{"formula": "Si", "case": "point defect Fe_Si, net spin 4 μB at charge 0 and 5 μB at charge -1", "xc": "HISS", "remark": "the spin is unsure; such barriers missed their lab check, and real ones can be far lower", "activation barrier for capture of an electron at charge 0, Marcus model [eV]": 2.18, "Marcus barrier for valence-band hole capture by the -1 charge state [eV]": 0.53}
{"formula": "monoclinic HfO2", "case": "V_O-F_O pair, on the O site with 4 Hf neighbours at a mean 2.20 Å and the O site with 3 Hf neighbours at a mean 2.08 Å, net spin 0 μB at charge +1 and 1 μB at charge 0", "xc": "DD-r²SCAN", "remark": "such barriers missed their lab check, and real ones can be far lower", "activation barrier for capture of an electron at charge +1, Marcus model [eV]": 0.02}